1. ZrSSe (No. 74), (110) face, 5.3 Å film: DFT-PBE electron affinity 4.66 eV
2. baddeleyite (ZrO<sub>2</sub>), (001) face, 5.3 Å film: DFT-PBEsol electron affinity 3.20 eV [expt.: ZrO2 (phase not stated): electron affinity 2.4 eV]